Calculated properties

Calculations on BaGaGeIn2 (space group #44) with DFT (r2SCAN) yield a mean atoms-in-molecules (AIM) charge on Ba of 1.27 e, a mean atoms-in-molecules (AIM) charge on In of -0.15 e, a mean atoms-in-molecules (AIM) charge on Ga of -0.24 e and a mean atoms-in-molecules (AIM) charge on Ge of -0.73 e.
With r2SCAN+rVV10, we obtain for Br4CsTl3 (space group #65) a mean atoms-in-molecules (AIM) charge on Cs of 0.82 e, a mean atoms-in-molecules (AIM) charge on Tl of 0.68 e and a mean atoms-in-molecules (AIM) charge on Br of -0.71 e.
Calculations on As4Ca3Mg2Ni2 (space group #164) with DFT (r2SCAN) yield a mean atoms-in-molecules (AIM) charge on Ca of 1.44 e, a mean atoms-in-molecules (AIM) charge on Mg of 1.59 e, a mean atoms-in-molecules (AIM) charge on Ni of -0.27 e and a mean atoms-in-molecules (AIM) charge on As of -1.74 e.
Calculations on AuCsSSe2 (space group #15) with r2SCAN+rVV10 yield a mean atoms-in-molecules (AIM) charge on Cs of 0.83 e, a mean atoms-in-molecules (AIM) charge on Au of -0.09 e, a mean atoms-in-molecules (AIM) charge on Se of -0.17 e and a mean atoms-in-molecules (AIM) charge on S of -0.39 e.
Calculations on AgPdTi4 (space group #123) with DFT (r2SCAN) yield a mean atoms-in-molecules (AIM) charge on Pd of -1.28 e and a mean atoms-in-molecules (AIM) charge on Ag of -0.99 e.
Calculations on Cu17Mg7O24 (space group Pmm2) with r2SCAN+U yield a mean atoms-in-molecules (AIM) charge on Cu of 1.14 e, a mean atoms-in-molecules (AIM) charge on Mg of 1.76 e and a mean atoms-in-molecules (AIM) charge on O of -1.32 e.
With r2SCAN+rVV10, we obtain for Al3La6Se14 (space group #143) a mean atoms-in-molecules (AIM) charge on La of 1.86 e, a mean atoms-in-molecules (AIM) charge on Al of 2.21 e and a mean atoms-in-molecules (AIM) charge on Se of -1.27 e.
With r2SCAN+rVV10, we obtain for Ca2MgSn3Te6 (space group #12) a mean atoms-in-molecules (AIM) charge on Ca of 1.45 e, a mean atoms-in-molecules (AIM) charge on Mg of 1.62 e, a mean atoms-in-molecules (AIM) charge on Sn of 0.78 e and a mean atoms-in-molecules (AIM) charge on Te of -1.14 e.